Simulation summary

crystal	space group	functional	result
Ni3S2	R32	r2SCAN	net magnetization 0.00 Bohr magnetons per atom
Sc3Pt2	I4/mmm	r²SCAN+rVV10	largest atomic magnetic moment 0.38 μ_B; volume magnetization μ0M 0.18 T; Fermi-level spin polarization magnitude 20 %; lowest energy among non-FM spin configurations, referenced to FM 17 meV per magnetic atom
Ta2Pd3Se8	Pbam	r²SCAN+rVV10	E_f -0.70 eV per atom
monoclinic ZnWO4	-	HSE06	calculated bandgap 4.39 eV